formula & case & theory & remark & shortest N–N adsorbate–surface bond [Å] \\
\hline
NH2 on NH-terminated θ-TaN(0001), a complete NH layer occupying the next N sites & adsorbed as the whole molecule, 1.12 per square nanometre & rev-vdW-DF2 & an idealized termination; at best metastable, as a reacted form is lower in r2SCAN+rVV10; a bond of the surface opens & 1.43 \\